{"compound": "low quartz (SiO2)", "system": "P_Si-P_Si associate, spin magnetic moments of 1 and 0 μB in charge states +1 and 0, respectively", "method": "HISS", "remark": "one charge is never the lowest (negative U); one vibration describes it poorly; such values missed their lab check", "Huang–Rhys factor in charge state +1, starting from the geometry of charge state 0": 58, "effective vibrational energy ħΩ of the charge +1 state along the +1/0 configuration coordinate [meV]": 34, "Huang–Rhys factor in charge state 0, starting from the geometry of charge state +1": 88, "effective vibrational energy ħΩ of the charge 0 state along the +1/0 configuration coordinate [meV]": 28, "full width at half maximum of the emission band at 0 K for electron capture at charge +1 [eV]": 0.80, "luminescence band width at 0 K for capture of a hole by the defect with charge 0 [eV]": 0.63}